First-principles data

CoSc3Zn2 (P4/mmm) was studied in SevenNet-0 (machine-learned potential), where its C44 equals 23.39 GPa, its polycrystalline Poisson's ratio ν (Hill average) equals 0.379, its longitudinal wave speed cL in a polycrystal equals 4.679 km s⁻¹, its isotropic aggregate VS equals 2.067 km s⁻¹ and its Debye characteristic temperature from elastic data equals 267.4 K. Ga5As4Sb (I-4) was studied in r2SCAN+D3(BJ)-ATM, where its reciprocal of the direction-averaged inverse hole effective mass equals 0.103 m0. AuBiCaSe3 (P21/m) was studied in HSEsol, where its calculated band gap equals 0.58 eV. Within DFT-r2SCAN, PdSc2Zr (P4/mmm) is found to have a unit-cell parameter a of 3.317 Å and a c-axis lattice parameter of 7.543 Å.